Simulation summary

an extra Pt atom in amorphous HfO2 (charge +1, mean over cells' lowest sites) was studied in r2SCAN (remark: a learned potential made the glass), where its Bader charge on the Pt atom equals 0.38 e and its spin moment of the whole cell (N↑ − N↓) equals 1 μB. an O vacancy in amorphous In-Ga-Zn oxide (In:Ga:Zn = 1:2:1) (mean over sites) was studied in r²SCAN + transition-state theory (remark: a learned potential made the glass; not checked against measurements; leaves out hops that are too fast for the theory, which lowers the mean), where its log10 of the vacancy hop rate (s⁻¹), lowest-barrier hop, charge state +2, 250 °C equals 7.1 and its log10 of the vacancy hop rate (s⁻¹), lowest-barrier hop, charge state +2, 400 °C equals 8.4. Within r²SCAN-D4 on a saddle from the learned potential OrbMol-v2, the gas-phase reaction Ti(N(CH3)2)4 + SiH3NHSiH3 → Ti(N(SiH3)2)(N(CH3)2)3 + HN(CH3)2 (second reactant: a molecular model of an imide bridge; surface modeled: silicon nitride) (remark: not checked against measurements; DFT didn't confirm this saddle) is found to have a zero-point-exclusive TS energy relative to the reactants at infinite separation (S = 0 path, elementary step 1 of 2) of 9.4 kJ/mol. Within LC-ωPBE-D3(BJ)/SMD//B3LYP-D4, the aqueous cleavage of the Zr-O bond of Zr(OH)3-OZr(OH)3 (a cluster model of ZrO2) by oxalic acid (3 further explicit waters, etchant at 1 mol/L, a path on which the metal first binds the new group) (remark: this method missed its lab check; in ωB97M-V/SMD it lies below a neighboring minimum, so is no barrier from that side; includes the metal's uptake of water; the metal may hold too few waters; forms with a further bridge, which can be much lower, were left out) is found to have a relative Gibbs energy of TS1 (Zr-O formation, 25 °C, separated reactants taken as zero) of -92.8 kJ/mol. Within rev-vdW-DF2, an adlayer of hfac on Al/Cu-terminated θ-CuAl2(101) (1.88 nm² cell, hfac: hexafluoroacetylacetonate) (remark: at best metastable in rev-vdW-DF2) is found to have a work function Φ at 3.2 nm⁻² of 5.63 eV and an average Bader charge per adsorbate at a coverage of 3.2 nm⁻² of -1.73 e. Within HSE06 on r²SCAN geometries, a Ga atom (bonded to 5 O; 1.99 Å from the defect) at an O vacancy with one H 3.4 Å away (charge +1; as H on metal; the missing O was bonded to 1 In and 3 Ga; the metals nearest to the vacant site are Ga at 1.8 Å, Ga at 2.0 Å, Ga at 2.2 Å, In at 2.7 Å and Ga at 3.3 Å) in amorphous indium-gallium oxide (1:2 In:Ga) (remark: such values missed their lab check; a learned potential made the glass; the sign means little, as η is near 1) is found to have a quadrupole interaction constant C_Q of the ⁷¹Ga nucleus of -26.1 MHz. Selenium at the oxygen position (SeO) in monoclinic ZrO2 (P2_1/c, No. 14) (charge -1, spin 1/2, on the O site with 3 Zr at a mean 2.09 Å, about C1 symmetry, nucleus: Zr with 6 O at 2.14 to 2.27 Å and 1 Se at 2.49 Å, with the most spin) was studied in r²SCAN on HSE06 geometries (remark: hardly checked against measurements for such a metal; the orbital term is left out, and may be large; the isotropic part lacks core polarization; in a test radical the isotropic part was over 25% off the all-electron value), where its ⁹¹Zr anisotropic hyperfine coupling constant b (A∥ = a + 2b) equals 7.96 MHz. A Ga atom (bonded to 5 O; to 4 O without the defect; 2.75 Å from the defect) at interstitial H (charge -1; as a hydroxyl; nearest metals Ga at 2.6 Å, Ga at 2.7 Å, Ga at 2.8 Å, Ga at 2.9 Å and Ga at 3.0 Å) in amorphous indium-gallium oxide (1:5 In:Ga) was studied in r2SCAN (remark: such values missed their lab check; a learned potential made the glass; metals trap two of the electrons, and in HSE06 such forms are almost never as stable as charge +1; includes a lasting rearrangement of the glass), where its quadrupole interaction constant C_Q of the ⁷¹Ga nucleus equals -21.4 MHz and its electric field gradient asymmetry parameter equals 0.70. One triplet O2 molecule in a-Hf2Si2O5N2 (at one cell's lowest site, centred 2.44 Å from the nearest atom of the undisturbed glass, closest contact O to O 2.64 Å, at rest) was studied in r²SCAN+rVV10 (remark: a learned potential made the glass; the search can miss sites where the gas takes an electron or reacts), where its harmonic vibrational frequency of the guest's highest mode with the glass atoms frozen equals 1630 cm⁻¹, its 2nd highest harmonic frequency of the guest (host atoms fixed) equals 230 cm⁻¹, its harmonic wavenumber ν̃ of the 3rd highest guest mode in a rigid glass matrix equals 210 cm⁻¹, its guest harm. vib. freq. (4th highest, glass fixed) equals 110 cm⁻¹, its guest harm. vib. freq. (5th highest, glass fixed) equals 90 cm⁻¹ and its guest harm. vib. freq. (6th highest, glass fixed) equals 60 cm⁻¹. The reaction GaCH3(g) + H* → GaH(CH3)* (insertion in a surface bond) at a surface Ge atom on H-covered Ge(001)-2×1 (2.56 nm² cell) was studied in transition-state theory on HSE06-D3(BJ)//r²SCAN+rVV10 (remark: not checked against measurements; a lower path may exist), where its log10 r (r in s⁻¹ per free site), from the gas phase at 1 Torr and 300 °C equals 1.1, its log10 r (r in s⁻¹ per free site), from the gas phase at 1 Torr and 400 °C equals 1.4, its log10 r (r in s⁻¹ per free site), from the gas phase at 1 Torr and 500 °C equals 1.6, its log10(k/s⁻¹) from the adsorbed state at 300 °C equals 5.2, its log10(k/s⁻¹) from the adsorbed state at 400 °C equals 6.2 and its log10(k/s⁻¹) from the adsorbed state at 500 °C equals 7.0. The band of the symmetric Si-C stretch of CH3 bonded to Si (mixed with the motion of the slab's own bonds; symmetric Si-O stretch of O bonded to two Si; one mode per cell) at the reacting site after the step O-H* + SiMe3(NMe2) → O-SiMe3* + HNMe2 on dried a-SiO2 surface (strained, exposed Si, 1.4 free OH nm⁻²) (1.5 nm² cell) was studied in rev-vdW-DF2 (remark: one small patch, and a learned potential made the glass; the product may have lower forms), where its average length of the stretching bonds equals 1.870 Å. Within rev-vdW-DF2, Pt(CO)* → Pt* + CO* on the Si-terminated PtSi(011) surface (b < a < c setting) with 15.8 Si nm⁻² preadsorbed (1.58 nm² cell) (remark: this method puts whole depositions too far uphill; the surface itself rearranges; the search may have missed a lower arrangement of the layer) is found to have a ΔE of reaction with adsorbates at infinite separation of 0.54 eV. near-interface O vacancy in Al2O3/Si(001) (2.8 Å into the amorphous Al2O3 from interface 1, the upper (001) face of Si against Al2O3, total charge 0, reaction: the O vacancy + H2 → 2 H on its cations) was studied in r2SCAN (remark: one path at one site in one model; not checked against measurements), where its forward energy barrier equals 0.70 eV, its reverse activation energy equals 1.88 eV and its reaction energy, ΔE equals -1.17 eV. The reaction CH3* + H* → CH4(g) (recombinative desorption) at two bonded surface atoms (In-CH3 and N-H) on otherwise clean GaN(10-10) surface (1.32 nm² cell) was studied in r²SCAN+rVV10, where its zero-point energy correction to the activation energy equals -0.15 eV and its zero-point energy correction to the reaction energy to the separated products equals -0.07 eV. One N2 molecule in a-CaMgSi2O6 (at one cell's bottleneck, in a ring of 1 Ca, 1 Mg, 3 Si and 5 O atoms, centred 1.49 Å from the nearest atom of the undisturbed glass, closest contact N to O 2.34 Å) was studied in rev-vdW-DF2 on r²SCAN+rVV10 geometries (remark: not checked against measurements; a learned potential made the glass; bonds of the glass change; a lower path may be missing), where its overall permeation barrier along the optimal minimum-energy path (MEP) through the glass, referenced to the isolated gas species equals 3.20 eV and its diffusion barrier (highest point on the lowest-barrier path through the glass, relative to the lowest-energy site) equals 2.53 eV. An O atom (neighbours Ga at 1.82 Å (which has 4 O), Ga at 1.86 Å (5 O), In at 2.09 Å (5 O)) in amorphous indium-gallium oxide (1:1 In:Ga) (defect-free, quenched sample 6) was studied in HSE06 ΔSCF on r²SCAN geometries (remark: not checked against measurements; a learned potential made the glass), where its E_B(O 1s) − ⟨E_B(O 1s, defect-free film)⟩ equals 0.45 eV. the reaction IrCp(CO)2* → IrCp(CO)* + CO* on Ir(211) precovered with 7.7 CO per nm² (1.82 nm² cell) was studied in optB88-vdW//rev-vdW-DF2 (remark: the same calculation in rev-vdW-DF2 missed its lab check on clean surfaces' barriers; an adsorbate's ring lies on the surface, and has nearly left its metal; an adsorbed state may be short-lived), where its activation barrier relative to the adsorbed reactant equals 0.07 eV. Decohesion at a (111) layer of interstitial oxygen atoms in Rh (Fm-3m, No. 225) (4.0 O per nm² or 1 per 4 primitive cells of the plane, neutral cell, cut between atomic planes 2.19 Å apart, with O on the relaxed surface after cleaving) was studied in r2SCAN (remark: r2SCAN probably overstates the clean faces' magnetism), where its Bader charge on O equals -0.79 e, its d_min(O-Rh) equals 1.986 Å and its O height above the topmost host atom equals 1.19 Å. Within PBEsol on rescaled r²SCAN geometries, a free-standing [100] nanowire (d = 0.64 nm) of PdSi (Pnma, No. 62) (12 atoms per repeat, as Pd6Si6) (remark: not checked against measurements) is found to have an energy ΔE above the bulk crystalline phase (T = 0 K) of 0.905 eV per atom and a (E − E_bulk)/A at 0 K (A the nominal surface area) of 1.58 J m-2. The recoil ejection of Cl from the surface of initially bare amorphous HfO2, then modified (added HCl: 0.8 per nm²) (kick along the outward normal to the Cl atom, which has 1 Cl-Hf bond to the surface and is outermost, 1.19 nm² cell at 0 K) was studied in r²SCAN molecular dynamics (remark: not checked against measurements; it probably comes clear as an ion, and the cost of making it neutral is counted; a learned potential made the glass), where its outward kinetic energy of escaped chlorine (estimated, 6.135 eV recoil) equals 0.07 eV. An O atom (bonded to 3 In and 1 Zn; 2.83 Å from the defect) at an O vacancy holding one H (charge -1; as H on metal; the missing O was bonded to 2 In and 2 Zn; nearest metals Zn at 1.8 Å, Zn at 2.0 Å, In at 2.1 Å, In at 2.6 Å and Zn at 3.8 Å) in amorphous InGaZnO4 was studied in r2SCAN (remark: such values missed their lab check; a learned potential made the glass; it may ionize in a larger cell; metals trap two of the electrons, and in HSE06 such forms are almost never as stable as charge +1; the sign means little, as η is near 1), where its ¹⁷O quadrupolar coupling constant C_Q equals -2.29 MHz and its electric field gradient asymmetry parameter equals 0.93. Within r²SCAN on HSE06 geometries, tin at the gallium position next to a gallium-site vacancy (SnGa–VGa) in ZB GaAs (charge -1, spin 1/2, about C1 symmetry, nucleus: As with 3 Ga at 2.45 to 2.46 Å, with the most spin) (remark: probably depends on the cell's size; sensitive to the k-mesh; rough, as it's sensitive to the k-mesh) is found to have a quadrupole coupling constant e²qQ/h of ⁷⁵As of 56.6 MHz. Hf migration along the Ti-terminated Cu(111)/TiN(111) coincidence interface (matched at 4:3 surface cells, rotated by 30°, TiN strained by -2.4% and -2.4%) was studied in RPBE (remark: the same calculation in r2SCAN missed its lab check; an idealized interface), where its activation energy for migration of the Hf–vacancy pair on Cu sites along [-101] equals 0.69 eV and its activation energy for migration of the Hf–vacancy pair on Cu sites along [1-21] equals 0.69 eV. Y on Al's site next to interstitial O in alpha-Al2O3 (R-3c) (charge -1, spin 1/2, about C1 symmetry, nucleus: Al with 6 O at 1.84 to 2.02 Å, 1.84 Å from the atom with the most spin) was studied in r²SCAN on HSE06 geometries (remark: this charge is never the stable one; the isotropic part lacks core polarization), where its isotropic component of the aluminum-27 hyperfine interaction equals -15.0 MHz and its ²⁷Al anisotropic hyperfine constant b (A∥ = a + 2b) equals 0.94 MHz.